[rev-vdW-DF2] α-cristobalite SiO2(101) slab bearing 4.9 single silanols (≡Si-OH) per square nanometer of surface, band of the Si-O stretch of OH bonded to Si (mixed with the motion of the slab's own bonds; the higher in wavenumber of 2 such; 2 modes per cell) at the reacting site after the step O-H* + SiMe3(NC4H8) → O-SiMe2(NC4H8)* + CH4, computational cell 1.6 nm² in area (remark: not checked against measurements; the product may have lower forms): infrared intensity (per cell, field normal to the surface) = 27 km/mol
[r2SCAN+rVV10] InGaZnO4 (amorphous, surface OH: 6.9 nm⁻²), band of the rock of SiH2 bonded to N and O (one mode per cell) at the reacting site before the step O-H* + O-SiH2(NEt2)* → (O)2SiH2* + HNEt2 (earlier: SiH2(NEt2)2 binds at O-H and loses NEt2 as HNEt2), computational cell 1.2 nm² in area (remark: not checked against measurements; one small patch, and a learned potential made the glass): infrared intensity (per cell, field normal to the surface) = 8.2 km/mol
[r2SCAN+rVV10] hydroxyl-terminated monoclinic HfO2(-111) with 2.3 terminal and 2.3 bridged OH per nm², band of the antisymmetric Si-Cl stretch of Cl bonded to Si (2 modes per cell) at the reacting site after the step O-H* + Si2Cl6 → O-Si(SiCl3)Cl2* + HCl (SiCl3 = trichlorosilyl), computational cell 1.3 nm² in area (remark: not checked against measurements; the product may have lower forms): infrared intensity (per cell, field normal to the surface) = 52 km/mol
[rev-vdW-DF2] clean Si(001)-2×1, band of the antisymmetric C-H stretch of CH3 bonded to Si (2 modes per cell) at the reacting site after the step SiH3CH3(g) → SiH2CH3* + H* (at neighbouring atoms of two dimers in one row (bare Si and bare Ge)), 2.4 nm² cell (remark: not checked against measurements; the product may have lower forms): infrared intensity (per cell, field normal to the surface) = 1.0 km/mol
[rev-vdW-DF2] β-Si3N4(0001) covered with NH2 (6.0 nm⁻²) and NH (6.0 nm⁻²), band of the twist of NH2 bonded to Hf and Si (mixed with the rock of NH2 bonded to Hf and Si; the lower in wavenumber of 2 such; 2 modes per cell) at the reacting site after the step N-HfCl3* + N2H4 → N-HfCl2(NHNH2)* + HCl (earlier: HfCl4 binds at N-H and loses Cl as HCl), computational cell 1.5 nm² in area (remark: not checked against measurements; the product may have lower forms): infrared intensity (per cell, field normal to the surface) = 7.5 km/mol
[DFT (PBEsol)] GaN(10-10), with one NH2 on each top Ga and one H on each top N, band of the symmetric Si-C stretch of CH3 bonded to Si (one mode per cell) at the reacting site after the step N-H* + SiMe3(NMe2) → N-SiMe3* + HNMe2, 1.0 nm² cell (remark: not checked against measurements; another conformer than in r2SCAN+rVV10; the product may have lower forms): infrared intensity (per cell, field normal to the surface) = 0.0 km/mol
[DFT (PBEsol)] Ge(001)-(2×1) surface terminated with hydrogen except at the reaction site, band of the symmetric stretch of H bonded to B and Ge (mixed with the antisymmetric stretch of H bonded to B and Ge; one mode per cell) at the reacting site after the step B2H6(g) → BH3* + BH3(g) (at the two atoms of one dimer (bare Ge and bare Ge)), computational cell 2.6 nm² in area (remark: not checked against measurements; the product may have lower forms; rough, from few k-points): infrared intensity (per cell, summed over both in-plane directions) = 110 km/mol
[rev-vdW-DF2] clean Ru(0001), band of the wag of CH2 bonded to C and three Ru (one mode per cell) at the reacting site before the step ZnEt* → Zn* + Et* (earlier: ZnEt2 dissociates at its bond to Et), computational cell 1.0 nm² in area (remark: not checked against measurements): infrared intensity (per cell, field normal to the surface) = 0.0 km/mol